{"formula": "product adduct in the gas-phase ligand-exchange reaction of RuF5 with GeH4 to give RuHF4 and GeH3F", "case": "spin-3/2 state", "xc": "PW6B95-D3(BJ)//ωB97X-D3(BJ)", "remark": "not checked against measurements", "H − H(separated reactants) at 298 K [kJ mol⁻¹]": -199.3}
{"formula": "HZO (HfZrO4)", "sg": "Pc", "case": "complex formed by lanthanum incorporated on the zirconium sublattice and strontium incorporated on the hafnium sublattice (La_Zr–Sr_Hf), atomically ordered alloy, global-minimum geometry for each charge state q", "xc": "DFT (r2SCAN)", "remark": "the pair may not be bound; not checked against measurements", "trace of the relaxation volume tensor for q = -3, EF at the VBM [Å³]": 30.3, "relaxation volume at charge -3, Fermi level at the bottom of the conduction band [Å³]": 24.1, "sensitivity of the defect formation energy to biaxial tensile strain in the (001) plane, charge state -3, electron chemical potential at the VBM [meV/%]": -489, "strain coefficient of the formation energy for uniaxial stress along [100], tension positive, charge state q = -3, EF = VBM [meV/%]": -79}
{"formula": "zinc-blende SiGe", "case": "palladium incorporated on the silicon sublattice (Pd_Si), atomically ordered alloy, defect with charge q = -2", "xc": "DFT (r2SCAN)", "remark": "such values missed their lab check; the ground state's spin is unsure; one k-point can split like atoms by about 0.3 eV", "initial-state ΔBE(Ge 2p) w.r.t. perfect crystal (one atom at r = 2.4 Å from defect center, 3rd highest value of 3 site types at this r) [eV]": -1.21, "ΔEB(Ge 2p) relative to the perfect crystal (initial state, mean of 2 atoms 2.4 Å from the defect centre, 2nd highest value among 3 kinds of site there) [eV]": -1.08, "initial-state ΔEB(Ge 2p), defective minus perfect crystal, for a single atom 2.4 Å from the defect centre (highest signed value of 3 site types there) [eV]": -0.77}
{"formula": "ferroelectric orthorhombic hafnia", "case": "complex formed by titanium incorporated on the hafnium sublattice and an interstitial hydrogen atom (Ti_Hf–H_i), charge -3, spin 1, about C1 symmetry, nucleus: Ti with 7 O at 2.18 to 2.41 Å, part of the defect and with the most spin", "xc": "DD-PBE0 on HSE06 geometries", "remark": "not checked against measurements; the electron may be partly the host's own; the sign means little, as η is near 1", "quadrupole coupling constant eQV_zz/h for titanium-47 [MHz]": -26.1}
{"formula": "acid hydrolysis of the Si-O bond in Si(OH)3-OH by aqueous H3O⁺", "case": "microsolvated by 2 extra waters, 1 mol/L etchant, associative route", "xc": "ωB97M-V/SMD//B3LYP-D4", "remark": "this method missed its lab check; probably too high, as the hydronium must stay beside the bond", "gas-phase electronic energy term in the Gibbs free energy barrier ΔG‡ at 25 °C [kJ mol⁻¹]": -57.5, "continuum solvation component of the Gibbs free energy barrier at 25 °C [kJ mol⁻¹]": 62.4, "zero-point energy contribution to the Gibbs free energy of activation at 25 °C [kJ mol⁻¹]": 4.3, "thermal correction to ΔH‡ at 25 °C (ZPE not included) [kJ mol⁻¹]": -1.3, "−TΔ‡S (25 °C) [kJ mol⁻¹]": 48.8}
{"formula": "Zr_Si in WSi2(112) (tetragonal phase, Si termination, depth 4.4 Å)", "xc": "RPBE on rescaled rev-vdW-DF2 geometries", "remark": "the same calculation in rev-vdW-DF2 missed its lab check on pure metals", "substitution energy of Zr for Si relative to bulk Zr and bulk Si [eV]": 1.41}
{"formula": "CuI2(H2O)⁻ (aq)", "case": "distorted trigonal planar, singlet", "xc": "ωB97M-V/SMD//B3LYP-D4 with no outer waters", "ε_HOMO [eV]": -8.089, "E_LUMO (possibly a diffuse state) [eV]": 0.728, "continuum solvation free energy ΔG_solv [kJ mol⁻¹]": -217.6, "total dipole moment (COM origin) [D]": 5.81}
{"formula": "regular nitrogen atom near the interface of Si4O5N2 on silicon(001)", "case": "0.1 Å into the amorphous Si4O5N2 from interface 2, total charge +1, reaction: H in a bond of the channel → H on the interface's N", "xc": "HISS + transition-state theory with a kT/h prefactor", "remark": "one path at one site in one model; not checked against measurements", "log10(k_rev/s⁻¹) with zero-point energy correction at 125 °C": -12.3, "log10(k_rev/s⁻¹) with zero-point energy correction at 400 °C": -1.8}
{"formula": "δ-ZnCl2 cut to expose its (100) plane", "case": "ligand transfer Cl* + Zn(C2H5)2 → C2H5* + ZnCl(C2H5), which hands C2H5 to a top Zn atom (originally bonded to 4 Cl), periodic surface cell, 1.82 nm² in area", "xc": "RPBE//r2SCAN+rVV10", "remark": "not checked against measurements", "initial-state adsorption energy E_ads (negative values indicate binding) [eV]": 0.48, "ΔE_rxn (separated reactants → separated products) [eV]": 0.56, "energy of reaction from the isolated reactants to the adsorbed products, without desorption [eV]": 1.19, "desorption energy of the volatile product [eV]": -0.63, "energy change of reaction at infinite separation of reactants and products, using the lowest-energy form of the surface found [eV]": 0.47}
{"formula": "diamond-cubic germanium", "case": "copper substitutional (Cu_Ge)", "xc": "hybrid DFT (HSE06)", "remark": "an unsure finite-size correction; spin-orbit coupling matters here, and is left out; may be too deep; less sure for a partly filled d or f shell; this method missed its lab check", "(0/−) defect level above the top of the valence band [eV]": 0.09, "(0/−) defect level below the bottom of the conduction band [eV]": 0.67, "experiment": "Ge (Fd-3m): defect level above the valence band = 0.33 eV (for Cu, acceptor, one of two levels), defect level below the conduction band = 0.26 eV (for Cu, acceptor)"}
{"formula": "reaction [Bi(C2H3O2)(H2O)6]²⁺ + C2H3O2⁻ ⇌ [Bi(C2H3O2)2(H2O)5]⁺ + H2O in aqueous solution", "case": "ligand, in any protonation state: acetate", "xc": "LC-ωPBE-D3(BJ)/SMD//B3LYP-D4 with no outer waters", "remark": "the same calculation in ωB97M-V/SMD missed its lab check; the method's mean absolute error on like measurements is 10.4 log units", "log K for binding at 25 °C": 7.6}
{"formula": "N diffusion along the coincidence interface of Rh(111) with β-Si3N4(0001)", "case": "periodic interface cell with 25:3 surface cells, 30° between the lattices, Si3N4 strain 2% × 2%", "xc": "DFT (r2SCAN)", "remark": "this method missed its lab check; an idealized interface", "migration activation energy Em of the N interstitial along [-101] [eV]": 1.52, "migration activation energy Em of the N interstitial along [1-21] [eV]": 1.52}
{"formula": "rutile titania", "sg": "P4_2/mnm", "case": "osmium incorporated on the titanium sublattice (Os_Ti), charge -1, spin 1/2, about C2h symmetry, nucleus: Ti with 6 O at 1.93 to 2.03 Å, 3.58 Å from the atom with the most spin, mean of 4 alike", "xc": "DD-PBE0 on HSE06 geometries", "remark": "not checked against measurements", "quadrupole coupling constant eQV_zz/h for titanium-47 [MHz]": -19.3}
{"formula": "zinc-blende boron phosphide", "case": "interstitial palladium atom (Pd_i)", "xc": "DD-RSH-CAM", "nearest-neighbour Pd–B distance, charge state +1 [angstrom]": 1.99, "nearest-neighbour Pd–B distance, charge state 0 [angstrom]": 2.05}
{"formula": "dissociation step *Al(CH3)2F → *Al(CH3)F + *CH3 on the (211) facet of Rh", "xc": "optB88-vdW//rev-vdW-DF2", "remark": "the same calculation in rev-vdW-DF2 missed its lab check", "activation energy from the adsorbed reactant [eV]": 0.00, "ETS relative to the gas-phase reactant [eV]": -2.28}
{"formula": "cristobalite-like germanium diselenide", "sg": "I-42d", "case": "rhenium incorporated on the germanium sublattice (Re_Ge)", "xc": "r2SCAN+rVV10", "remark": "the spin is unsure", "number of unpaired electrons per defect of charge +2": 1, "number of unpaired electrons per defect of charge +1": 0.0, "number of unpaired electrons per defect of charge 0": 1, "number of unpaired electrons per defect of charge -1": 0.0, "number of unpaired electrons per defect of charge -2": 1, "number of unpaired electrons per defect of charge -3": 0.0}